DFT results

Crystal & Symmetry & Functional & Remark & Largest atomic magnetic moment [μB] & Saturation magnetization [T] & min(E$_{non}$-FM) − E$_{FM}$ [meV per magnetic atom] \\
\hline
F4 In1 Ti1 & C2/c, No. 15 & r²SCAN+U & the magnetic order is undecided & 0.72 & 0.13 & 0.0 \\